First-principles data

r²SCAN run on α-tellurium(IV) oxide, P on the O site, 1 in 16 finished: net spin moment of the cell = 1 μB, largest spin moment on one atom = 0.336 μB
AM05 run on LuTlPI, S substituting for I in a sheet, 25% S (remark: doubtful) finished: net spin moment of the cell = 0.000 μB, largest spin moment on one atom = 0.000 μB
PBEsol run on In5Al3P7As (Cm, no. 8), Pb on the In site (site 1 of 4), 20% Pb (remark: doubtful) finished: net spin moment of the cell = 0.228 μB, largest spin moment on one atom = 0.029 μB
PBE run on MgScAlO4 (R3m), Ti substituting for Al, under +0.5% of biaxial strain in the (0001) plane (on the ordered crystal's own axes), 1 in 4 (remark: doubtful) finished: net spin moment of the cell = 0.999 μB
PBE run on Ge3Si3N8 (P-6), neutral N vacancy (next to 1 Ge and 2 Si), 28-atom cell (remark: doubtful) finished: net spin moment of the cell = 0.390 μB, largest spin moment on one atom = 0.024 μB
PBEsol+D3(BJ) run on demicheleite-(I) (bismuth thioiodide), neutral Bi vacancy, 24-atom cell (remark: doubtful: it relaxed to a cell whose proportions differ from the given one's by over 8%) finished: net spin moment of the cell = 0.850 μB, largest spin moment on one atom = 0.223 μB
PBEsol run on wurtzite CdTe (P63mc), Ga substituting for Cd, 5.56% Ga (remark: doubtful) finished: net spin moment of the cell = 0.249 μB, largest spin moment on one atom = 0.055 μB
r²SCAN run on cubic perovskite caesium manganese fluoride, Cu on the Mn site, 1 in 6 finished: net spin moment of the cell = 3.995 μB, largest spin moment on one atom = 4.593 μB